Task: estimate the transition-state theory on r2SCAN+rVV10 result for the reaction Hf(NMe2)4 → Hf(NMe2)3* + NMe2* (Hf(NMe2)4 = tetrakis(dimethylamido)hafnium) at a full inhibitor layer of 1,3-diisopropylimidazol-2-ylidene (bound by IiPr → C9H15N2* + ½ H2; 1.3 per nm²) on bare W(110) (1.48 nm² cell, gas at 10 Pa) (remark: not checked against measurements; from a constrained structure, not a true saddle; the top may be a constrained point on the way into the layer; with estimated vibrations).
Answer: log10 of the prefactor of the reaction from the adsorbed state in s⁻¹ (250 °C) 8.2 and log10 of the rate constant of the reaction from the adsorbed state in s⁻¹ (250 °C) 3.7

Task: estimate the transition-state theory on r2SCAN+rVV10 result for the reaction Ru(tmm)(CO)2* + H2 → Ru(tmm)(CO)(H2)* + CO on amorphous Si3N4 with 4.3 NH2 and 4.3 NH per nm², carrying the product of Ru(tmm)(CO)3 → Ru(tmm)(CO)2* + CO (1.16 nm² slab cell, gas phase at 10 Pa) (remark: not checked against measurements; a lower path may exist; its edge-sharing tetrahedra may be unusually reactive; one patch of a glass that a learned potential made; the slab has a lower form; with estimated vibrations).
Answer: log10 of the prefactor of the reaction from the adsorbed state in s⁻¹ (250 °C) 12.0 and log10 of the rate constant of the reaction from the adsorbed state in s⁻¹ (250 °C) -5.9

Task: estimate the transition-state theory on r2SCAN+rVV10 result for the reaction O-[C3H9Si]* + Ru(EtCp)2 → O-Ru(EtCp)* + [C3H9Si]EtCp (Ru(EtCp)2 = bis(ethylcyclopentadienyl)ruthenium) at a full inhibitor layer of (dimethylamino)trimethylsilane (bound by SiMe3(NMe2) + H* → SiC3H9* + C2H7N; 0.7 per nm²) on amorphous SiO2 with a methylated surface, used as a model of SiOCH, having 2.8 Si-CH3 and 1.4 OH per square nanometer (1.45 nm² slab cell, gas phase at 10 Pa) (remark: not checked against measurements; a higher saddle may lie on the way; from a constrained structure, not a true saddle; one patch of a glass that a learned potential made; the slab may have a lower form; with estimated vibrations).
Answer: log10 of the prefactor of the reaction from the adsorbed state in s⁻¹ (250 °C) 13.2 and log10 of the rate constant of the reaction from the adsorbed state in s⁻¹ (250 °C) -22.7

Task: estimate the transition-state theory on r2SCAN+rVV10 result for the reaction SiH2Cl2 → SiH2Cl* + Cl* on amorphous Al2O3 with 7.2 OH/nm² (1.11 nm² slab cell, gas phase at 10 Pa) (remark: this method missed its lab check on sticking probabilities; includes a surface proton's move; one patch of a glass that a learned potential made; other bonds change too; the slab has a lower form; with estimated vibrations).
Answer: log10 of the prefactor of the reaction from the adsorbed state in s⁻¹ (250 °C) 12.7 and log10 of the rate constant of the reaction from the adsorbed state in s⁻¹ (250 °C) 7.9

Q: What does transition-state theory on r2SCAN+rVV10 give for the reaction [C2H3O2]* + Ta(NMe2)5 → NMe2* + [C2H3O2]Ta(NMe2)4* (Ta(NMe2)5 = pentakis(dimethylamido)tantalum) at a full inhibitor layer of acetic acid (bound by AcOH → C2H3O2* + ½ H2; 7.6 per nm²), less one molecule per cell, on Ru(0001) (clean surface) (1.57 nm² slab cell, gas phase at 10 Pa) (remark: not checked against measurements; from a constrained structure, not a true saddle; with estimated vibrations)?
A: The log10 of the prefactor of the reaction from the adsorbed state in s⁻¹ (250 °C) is 9.0 and the log10 of the rate constant of the reaction from the adsorbed state in s⁻¹ (250 °C) is -20.0.

Q: What does transition-state theory on r2SCAN+rVV10 give for the reaction RuCpEt(CO)2 → Ru(C5H5)(CO)2* + Et* (RuCpEt(CO)2 = dicarbonyl(cyclopentadienyl)(ethyl)ruthenium) on native copper oxide modeled as Cu2O(100) with 5.6 bridging OH nm⁻² (1.43 nm² slab cell, gas phase at 10 Pa) (remark: this method missed its lab check on sticking probabilities; the saddle covers only part of the step; with estimated vibrations)?
A: The log10 of the prefactor of the reaction from the adsorbed state in s⁻¹ (250 °C) is 12.0 and the log10 of the rate constant of the reaction from the adsorbed state in s⁻¹ (250 °C) is 1.1.

Task: estimate the transition-state theory on r2SCAN+rVV10 result for the reaction [C2H2N3]* + HfCp(NMe2)3 → NMe2* + [C2H2N3]Hf(C5H5)(NMe2)2* (HfCp(NMe2)3 = (cyclopentadienyl)tris(dimethylamido)hafnium) at a full inhibitor layer of 1,2,4-triazole (bound by triazole → C2H2N3* + ½ H2; 5.4 per nm²) on bare Cu(111) (1.48 nm² cell, gas at 10 Pa) (remark: not checked against measurements; a structure isn't fully relaxed; from a constrained structure, not a true saddle; with estimated vibrations).
Answer: log10 of the prefactor of the reaction from the adsorbed state in s⁻¹ (250 °C) 13.1 and log10 of the rate constant of the reaction from the adsorbed state in s⁻¹ (250 °C) -18.0

Task: estimate the transition-state theory on r2SCAN+rVV10 result for the reaction O-[C4H12NSi]* + Hf(MeCp)2Me2 → O-Hf(MeCp)2Me* + [C4H12NSi]Me (Hf(MeCp)2Me2 = dimethylbis(methylcyclopentadienyl)hafnium) at a full inhibitor layer of bis(dimethylamino)dimethylsilane (bound by SiMe2(NMe2)2 + H* → SiC4H12N* + C2H7N; 1.7 per nm²) on amorphous HfO2 with 6.7 OH/nm² (1.19 nm² slab cell, gas phase at 10 Pa) (remark: not checked against measurements; crowded by its periodic images; from a constrained structure, not a true saddle; one patch of a glass that a learned potential made; other bonds change too; with estimated vibrations).
Answer: log10 of the prefactor of the reaction from the adsorbed state in s⁻¹ (250 °C) 11.3 and log10 of the rate constant of the reaction from the adsorbed state in s⁻¹ (250 °C) -23.9

Q: What does transition-state theory on r2SCAN+rVV10 give for the reaction MoCl5 → MoCl5* (between the inhibitors) at a full inhibitor layer of butanethiol (bound by BuSH → C4H9S* + ½ H2; 5.9 per nm²) on Mo(110) (clean surface) (1.54 nm² slab cell, gas phase at 10 Pa) (remark: not checked against measurements; each molecule is taken to wait as the bound ion; from a constrained structure, not a true saddle; the adsorbed precursor is ionized, so this holds only at about one per cell; the inhibitors move aside, over an unknown barrier; the top may be a constrained point on the way into the layer; with estimated vibrations)?
A: The log10 of the prefactor of the reaction from the adsorbed state in s⁻¹ (400 °C) is 12.4 and the log10 of the rate constant of the reaction from the adsorbed state in s⁻¹ (400 °C) is -7.6.

Q: What does transition-state theory on r2SCAN+rVV10 give for the reaction O-H* + MoO2Cl2 → O-MoOCl2(OH)* on amorphous WO3 with 4.1 OH per nm² (a model of tungsten's native oxide) (1.46 nm² cell, gas at 10 Pa) (remark: this method missed its lab check on sticking probabilities; one patch of a glass that a learned potential made; with estimated vibrations)?
A: The log10 of the prefactor of the reaction from the adsorbed state in s⁻¹ (250 °C) is 12.1 and the log10 of the rate constant of the reaction from the adsorbed state in s⁻¹ (250 °C) is 10.3.

Q: What does transition-state theory on r2SCAN+rVV10 give for the reaction HexSH → C6H13S* + H* (by S-H scission, with the H going to the surface's N; HexSH = hexanethiol) on bare TiN(100) (1.16 nm² cell, gas at 10 Pa) (remark: this method missed its lab check on sticking probabilities; crowded by its periodic images)?
A: The log10 of the prefactor of the reaction from the adsorbed state in s⁻¹ (250 °C) is 12.8 and the log10 of the rate constant of the reaction from the adsorbed state in s⁻¹ (250 °C) is 11.2.

Task: estimate the transition-state theory on r2SCAN+rVV10 result for the reaction N-H* + Ru(tmm)(CO)3 → N-Ru(CO)3(tmm·H)* (with one of the surface's NH2 pulled off it and onto the Ru in the product's settled form, so that the unit has no bond to the surface; Ru(tmm)(CO)3 = tricarbonyl(trimethylenemethane)ruthenium) on AlN(0001) surface terminated by NH2 on three quarters of the top Al and by NH3 on the remaining quarter (1.00 nm² slab cell, gas phase at 10 Pa) (remark: this method missed its lab check on sticking probabilities; a lower path may exist; other bonds change too; the polar slab has an unscreened field; with estimated vibrations).
Answer: log10 of the prefactor of the reaction from the adsorbed state in s⁻¹ (250 °C) 13.2 and log10 of the rate constant of the reaction from the adsorbed state in s⁻¹ (250 °C) -10.6

Q: What does transition-state theory on r2SCAN+rVV10 give for the reaction Ge-H* + BCl3 → Ge-BCl2* + HCl on Ge(100) (2×1) reconstructed surface with every dimer atom capped by one H (1.28 nm² slab cell, gas phase at 10 Pa) (remark: this method missed its lab check on sticking probabilities; with estimated vibrations)?
A: The log10 of the prefactor of the reaction from the adsorbed state in s⁻¹ (250 °C) is 12.6 and the log10 of the rate constant of the reaction from the adsorbed state in s⁻¹ (250 °C) is -0.1.

Task: estimate the transition-state theory on r2SCAN+rVV10 result for the reaction C3H9Si* + H2 → C3H10Si + H* at a full inhibitor layer of (dimethylamino)trimethylsilane (bound by SiMe3(NMe2) + H* → SiC3H9* + C2H7N; 2.7 per nm²) on amorphous MoO3 with 4.1 OH per nm² (a model of molybdenum's native oxide) (1.46 nm² cell, gas at 10 Pa) (remark: this method missed its lab check on layers' densities and losses; one patch of a glass that a learned potential made; with estimated vibrations).
Answer: log10 of the prefactor of the reaction from the adsorbed state in s⁻¹ (250 °C) 11.2 and log10 of the rate constant of the reaction from the adsorbed state in s⁻¹ (250 °C) -11.5

Q: What does transition-state theory on r2SCAN+rVV10 give for the reaction SiMe3(NMe2) → SiMe3* + NMe2* (SiMe3(NMe2) = (dimethylamino)trimethylsilane) on bare WC(0001), ending in W (0.88 nm² cell, gas at 10 Pa) (remark: this method missed its lab check on sticking probabilities; a higher saddle may lie on the way; a lower, reacted state exists; an unconfirmed saddle; with estimated vibrations)?
A: The log10 of the prefactor of the reaction from the adsorbed state in s⁻¹ (250 °C) is 10.6 and the log10 of the rate constant of the reaction from the adsorbed state in s⁻¹ (250 °C) is 5.5.

Q: What does transition-state theory on r2SCAN+rVV10 give for the reaction O-H* + MoO2Cl2 → O-MoO2Cl* + HCl at a full inhibitor layer of butanal (bound by butanal + H* → C4H9O*; 3.0 per nm²) on hydroxylated monoclinic ZrO2(-111), with 4.5 bridging OH per nm² (1.33 nm² cell, gas at 10 Pa) (remark: not checked against measurements; a lower path may exist; from a constrained structure, not a true saddle; the top may be a constrained point on the way into the layer; with estimated vibrations)?
A: The log10 of the prefactor of the reaction from the adsorbed state in s⁻¹ (400 °C) is 13.6 and the log10 of the rate constant of the reaction from the adsorbed state in s⁻¹ (400 °C) is 5.7.